DFT results

Within PBEsol, orthorhombic N8Ta5Zr3 (Amm2, orthorhombic) is found to have a density of states within about 0.4 eV of the Fermi level of 0.331 states/eV per atom, a shear modulus (Hill average) of 190.3 GPa, a Young's modulus (Hill average) of 477.1 GPa, a Poisson's ratio (Hill average) of 0.253, a longitudinal speed of sound in a polycrystal of 6.840 km/s and a transverse speed of sound in a polycrystal of 3.931 km/s.
orthorhombic chromium diarsenide (CrAs2) (Pnnm, orthorhombic) (spins up-down-up-down) was studied in vdW-DF-cx, where its density of states within about 0.4 eV of the Fermi level equals 0.570 states/eV per atom, its largest spin moment on one atom equals 1.828 μB and its energy relative to the parallel start equals 82.05 meV per Cr atom.
Within SOGGA11, monoclinic In2OY4 (P2_1/m, monoclinic) is found to have a density of states within about 0.4 eV of the Fermi level of 0.585 states/eV per atom.
Within r2SCAN, tetragonal Al2CuIr2Ni (P4mm, tetragonal) (-3.6% uniaxial strain along [110]) is found to have a density of states within about 0.4 eV of the Fermi level of 0.509 states/eV per atom, an energy relative to the unstrained cell of 16.23 meV/atom and a uniaxial stress, positive in tension of -11.02 GPa.
Within r2SCAN+rVV10, orthorhombic AsLiMnO (Pmma, orthorhombic) is found to have a density of states within about 0.4 eV of the Fermi level of 0.089 states/eV per atom and a largest spin moment on one atom of 3.084 μB.
Within SOGGA, monoclinic As2Ni8P (C2/m, monoclinic) (+0.8% biaxial strain in the (001) plane) is found to have a density of states within about 0.4 eV of the Fermi level of 0.579 states/eV per atom.
Within PBEsol, trigonal Co8CuTiW2 (P3m1, trigonal) is found to have a density of states within about 0.4 eV of the Fermi level of 1.293 states/eV per atom, a spin polarisation near the Fermi level of -5.22 % and a largest spin moment on one atom of 0.545 μB.
Within TM, Ag12InSn2 (I4/m) is found to have a density of states within about 0.4 eV of the Fermi level of 0.274 states/eV per atom.
Within PBEsol, triclinic La4Pd3Rh (P-1, triclinic) (P1 order with 50% unlike pairs) is found to have a density of states within about 0.4 eV of the Fermi level of 0.693 states/eV per atom and an energy relative to the Cm order of -2.553 meV/atom.
Within PBEsol, trigonal Al2Co3Mn (P-3m1, trigonal) (-1.5% uniaxial strain along [0001]) is found to have a density of states within about 0.4 eV of the Fermi level of 0.594 states/eV per atom, a spin polarisation near the Fermi level of 57.81 %, a largest spin moment on one atom of 2.672 μB, an energy relative to the unstrained cell of 3.087 meV/atom and a uniaxial stress, positive in tension of -5.991 GPa.
RuCo3Ni4Ge4 (P3m1) was studied in r2SCAN, where its density of states within about 0.4 eV of the Fermi level equals 0.651 states/eV per atom, its spin polarisation near the Fermi level equals -22.64 % and its largest spin moment on one atom equals 1.293 μB.
Within mBEEF, tetragonal AlCo2Mn (P4_2/mmc, tetragonal) (remark: doubtful: the average over energy may be far from the value at the Fermi level itself, and can even change the other way) is found to have a density of states within about 0.4 eV of the Fermi level of 0.669 states/eV per atom.
cubic zirconium dodecaboride (ZrB12) (Fm-3m, cubic) (+2% biaxial strain in the (001) plane) was studied in LDA, where its density of states within about 0.4 eV of the Fermi level equals 0.104 states/eV per atom.
Within PBEsol, monoclinic As6LaY5 (C2/m, monoclinic) is found to have a density of states within about 0.4 eV of the Fermi level of 0.140 states/eV per atom.
trigonal AlCu3GaHf2Ni (P3m1, trigonal) (+0.75% biaxial strain in the (0001) plane) was studied in vdW-DF-cx, where its density of states within about 0.4 eV of the Fermi level equals 0.437 states/eV per atom.
Within rVV10, orthorhombic SSe3Ti2 (Pmm2, orthorhombic) (remark: doubtful: the average over energy may be far from the value at the Fermi level itself, and can even change the other way) is found to have a density of states within about 0.4 eV of the Fermi level of 0.547 states/eV per atom.
Within vdW-DF3-opt1, triclinic CoMoNb (P1, triclinic) is found to have a density of states within about 0.4 eV of the Fermi level of 1.062 states/eV per atom.
cubic Ge3Y4 (I-43d, cubic) (at 1.5 GPa) was studied in TM (remark: doubtful: the average over energy may be far from the value at the Fermi level itself, and can even change the other way), where its density of states within about 0.4 eV of the Fermi level equals 0.405 states/eV per atom.
Within LDA, a 2D sheet of CrS4Sb (remark: not the ground state) is found to have a density of states within about 0.4 eV of the Fermi level of 0.396 states/eV per atom, a spin polarisation near the Fermi level of 59.61 % and a largest spin moment on one atom of 2.835 μB.
Within SCAN, Sr2HfBiO6 (P21/c) is found to have a density of states within about 0.4 eV of the Fermi level of 0.211 states/eV per atom.
Within r2SCAN, triclinic Al11Cr4 (P-1, triclinic) (at 8 GPa) (remark: doubtful: the cells may differ in a second way, such as a distortion that only some of them made, so their differences needn't come from the stated change) is found to have a density of states within about 0.4 eV of the Fermi level of 0.390 states/eV per atom, a spin polarisation near the Fermi level of -24.52 % and a largest spin moment on one atom of 1.116 μB.
Within PBEsol, Ga8N3Sb5 (P3m1) is found to have a density of states within about 0.4 eV of the Fermi level of 0.233 states/eV per atom.
monoclinic Fe6PdPt (Cm, monoclinic) was studied in PBEsol, where its density of states within about 0.4 eV of the Fermi level equals 1.195 states/eV per atom, its spin polarisation near the Fermi level equals -36.25 % and its largest spin moment on one atom equals 2.680 μB.
Within PBEsol, MoGa (I41/amd) (on the lattice of CrGa) is found to have a density of states within about 0.4 eV of the Fermi level of 0.694 states/eV per atom.
rhombohedral silver indium selenide (AgInSe2) (R3m, rhombohedral) was studied in r2SCAN, where its density of states within about 0.4 eV of the Fermi level equals 0.140 states/eV per atom.
rhombohedral Al7Mo6 (R-3m, rhombohedral) (+2% uniaxial strain along [0001], other dimensions held) was studied in PBEsol, where its density of states within about 0.4 eV of the Fermi level equals 0.587 states/eV per atom, its energy relative to the unstrained cell equals 6.436 meV/atom and its uniaxial stress, positive in tension equals 6.903 GPa.
Within OFR2, cubic In3Pu (Pm-3m, cubic) is found to have a density of states within about 0.4 eV of the Fermi level of 1.562 states/eV per atom and a largest spin moment on one atom of 5.373 μB.
orthorhombic Al8NbNi2 (Immm, orthorhombic) was studied in r2SCAN+rVV10 (remark: doubtful: the average over energy may be far from the value at the Fermi level itself, and can even change the other way), where its density of states within about 0.4 eV of the Fermi level equals 0.292 states/eV per atom.
Within HSE12s, monoclinic C2Mo2N4Nb3W (Cm, monoclinic) is found to have a density of states within about 0.4 eV of the Fermi level of 0.236 states/eV per atom.
Within LDA, tetragonal CuPt6Sb (P4/mmm, tetragonal) (P4/mmm order with 67% unlike pairs) (remark: doubtful) is found to have a density of states within about 0.4 eV of the Fermi level of 0.748 states/eV per atom.
Within PBEsol+SOC, orthorhombic AgCu2GaS4 (Pmn2_1, orthorhombic) (-1% uniaxial strain along [001]) is found to have a density of states within about 0.4 eV of the Fermi level of 0.667 states/eV per atom.
monoclinic SbSe4Te (P2/m, monoclinic) was studied in r2SCAN+D3(BJ), where its density of states within about 0.4 eV of the Fermi level equals 0.344 states/eV per atom and its energy relative to the C2/c order equals -0.426 meV/atom.